DFT results

formula; space group; case; theory; remark; specific surface energy [J/m²]; lab value
Au2Hf2In; P42/mnm; (100) face, 11.2 Å thin film; hybrid DFT (HSE06); doubtful: it includes the strain energy of another functional's geometry; 1.85; -
Sc2SeTe; R-3m; (11-20) face, 13.8 Å thin film; PET-OMAD-S (machine-learned potential); -; 0.87; -
LaPt2Y; Amm2; (010) face, 11.5 Å thin film; r2SCAN+SOC; -; 1.27; -
BBe4; P4/nmm; (100) face, 5.0 Å thin film; DFT (PBEsol); -; 2.28; -
AgCo2Ru; P3m1; (11-20) face, 7.9 Å thin film; DFT-LDA; doubtful: it includes the strain energy of another functional's geometry; 2.60; -
Ba2H6Mg; Fm-3m; (111) face, 13.8 Å thin film; PET-MAD-S 1.6 (machine-learned potential); -; 0.33; -
arsenopyrite-type AsFeSe; -; (100) face, 10.7 Å thin film; DFT (PBEsol); -; 1.16; -
BaSiTe3; P-1; (100) surface, 11.3 Å film; SCAN+rVV10; doubtful: it includes the strain energy of another functional's geometry; 0.20; -
GaSc3Zn2; P4/mmm; (110) face, 4.7 Å thin film; hybrid DFT (HSE06); doubtful: it includes the strain energy of another functional's geometry; 1.41; -
MnAl; Pm-3m; (110) surface, 10.3 Å film; HSE12s; doubtful: it includes the strain energy of another functional's geometry; 0.81; -
GeTaTi2; P4/mmm; (110) face, 7.0 Å thin film; r2SCAN+SOC; -; 1.93; -
Pd2Ta; Immm; (100) face, 4.3 Å thin film; rev-vdW-DF2; doubtful: it includes the strain energy of another functional's geometry; 2.53; -
HgSnYb; P63mc; (11-20) face, 9.6 Å thin film; HSEsol; doubtful: it includes the strain energy of another functional's geometry; 0.97; -
AgCu2Ni; R-3m; (11-20) face, 3.9 Å thin film; PET-OMat-S (machine-learned potential); -; 1.45; -
orthorhombic perovskite GeO3Zn; -; (100) face, 10.1 Å thin film; hybrid DFT (HSE06); -; 1.01; -
Ag3Au4La2; Fmmm; (001) face, 21.7 Å thin film; DFT (PBEsol); -; 0.97; -
CuIr4; I4/m; (101) face, 12.8 Å thin film; r2SCAN+SOC; doubtful: it includes the strain energy of another functional's geometry; 2.93; -
La2Mg4PdPt; Amm2; (010) face, 6.4 Å thin film; DFT (PBEsol); -; 1.05; -
BiInMg2; Pmmn; (001) face, 10.5 Å thin film; DFT (r2SCAN); -; 0.30; -
La4Se5Sr; I4/mmm; (001) face, 15.1 Å thin film; hybrid DFT (HSE06); doubtful: it includes the strain energy of another functional's geometry; 0.48; -
La8Ag2Al; C2/m; (110) surface, 9.8 Å film; DFT (PBEsol); -; 0.96; -
SiTe4Tl2Zn; I-42m; (100) face, 8.3 Å thin film; hybrid DFT (HSE06); -; 0.13; -
Nb4Ti4Zn; I4/mmm; (100) face, 9.4 Å thin film; hybrid DFT (HSE06); doubtful: it includes the strain energy of another functional's geometry; 2.13; -
Hf6PtSe2; P-62m; (10-10) face, 19.2 Å thin film; DFT (r2SCAN); -; 1.21; -
CoNiPt2; R-3m; (10-10) face, 7.7 Å thin film; MACE-MPA-0 (machine-learned potential); -; 1.94; -
PdRu3Si3Zr2; Amm2; (010) face, 21.7 Å thin film; PET-OMAD-S (machine-learned potential); -; 2.48; -
OZnZr3; Cmcm; (110) face, 6.5 Å thin film; SevenNet-0 (machine-learned potential); -; 1.10; -
AuCu4; I4/m; (110) face, 12.4 Å thin film; DFT-LDA; doubtful: it includes the strain energy of another functional's geometry; 2.27; Cu0.8Au0.2 (alloy): mean surface energy 1.16 J/m² (1123 K)
Mo4Ta5V; P4/mmm; (110) face, 4.5 Å thin film; DFT (r2SCAN); -; 2.84; -
GaPt3Sc4; R-3m; (11-20) face, 4.6 Å thin film; DFT (PBEsol); -; 1.29; -
Nb3Ta8; C2/m; (110) face, 13.3 Å thin film; DFT (r2SCAN); -; 2.69; -
KGdS2; R-3m; (11-20) surface, 6.1 Å film; DFT (r2SCAN); doubtful: it includes the strain energy of another functional's geometry; 0.84; -